Simulation summary

Compound; Case; Functional; Remark; Result
clean Cu(111) surface after uptake of 1.5 H atoms/nm²; 0.66 nm² cell; r²SCAN+rVV10; this method missed its lab check on level shifts; "Φ 4.92 eV; work function change relative to the unmodified surface -0.03 eV"
NO/CoSi₂(110), Co/Si-terminated surface; 1.21 nm² cell; rev-vdW-DF2; a forced packing, past saturation; "work function at an adsorbate density of 12.4 nm⁻² 6.06 eV; mean Bader partial charge summed over each adsorbate, at 12.4 adsorbates per square nanometer -0.74 e"